Task: estimate the GAM result for a Fe_{W} center in D019 Ir3W (1 in 6).
Answer: density of states within about 0.4 eV of the Fermi level 0.528 states/eV per atom, spin polarisation near the Fermi level 1.33 %, net spin moment of the cell 4.773 μB and largest spin moment on one atom 3.338 μB

Q: What does r2SCAN give for Al4Co (C2/m)?
A: The density of states within about 0.4 eV of the Fermi level is 0.307 states/eV per atom.

Q: What does PBEsol give for Au3CuGa4Sc4 (Pm)?
A: The formation energy is -0.72 eV/atom.

Q: What does HSE06 give for As substituting for P (site 3 of 3) in Al4NP3 (R3m) (1 in 12) (remark: doubtful: it includes the strain energy of another functional's geometry)?
A: The substitution energy is 0.46 eV.

Task: estimate the MACE-MPA-0 (machine-learned potential) result for Zn substituting for Ag in delafossite AgAlO2 (R-3m) (1 in 7).
Answer: substitution energy -0.72 eV

Q: What does HSE06 give for the (11-20) surface of AlInSc4 (P-6m2) (7.4 Å film)?
A: The work function is 3.93 eV.

Q: What does N12 give for a Pb_{Bi} center in Bi2Sb2SeTe5 (C2/m) (1 in 6) (remark: doubtful: it includes the strain energy of another functional's geometry)?
A: The substitution energy is 0.42 eV.

Q: What does HSE06 give for a Vac_{Pb}⁰ center in a sheet of PbTe2Zn (36-atom cell, from the pure elements) (remark: doubtful: it includes the strain energy of another functional's geometry)?
A: The formation energy is 2.58 eV.

Task: estimate the HSE06 result for the (11-20) surface of Ru4V3Zn (R-3m) (4.2 Å film).
Answer: theoretical band gap 0.00 eV

Task: estimate the PBEsol result for a C_{N} center (site 2 of 2) in N3Sc4Zn (P6_3/mmc) (5.56% C).
Answer: density of states within about 0.4 eV of the Fermi level 0.416 states/eV per atom

Q: What does r2SCAN give for Mg substituting for Ni in γ′-Ni3Al (Pm-3m) (1 in 24) (remark: doubtful)?
A: The substitution energy is 0.81 eV.

Task: estimate the r2SCAN result for GeMn2Ni5 (Pbam).
Answer: density of states within about 0.4 eV of the Fermi level 0.414 states/eV per atom, spin polarisation near the Fermi level -9.56 % and largest spin moment on one atom 3.722 μB